Formula & Case & Functional & Remark & Rh-P distance in the transition state (breaking bond) [Å] & Magnitude of the transition state's imaginary frequency (rigid slab) [cm-1] & Net Bader charge on the adsorbate in the transition state [e] \\
\hline
the reaction RhCl(PF3)2* → RhCl(PF3)* + PF3* on Rh(211) precovered with 11.2 H per nm² & 1.78 nm² cell & rev-vdW-DF2 & an earlier saddle may be higher; a reactant or product has no intact minimum & 3.74 & 42 & -0.25 \\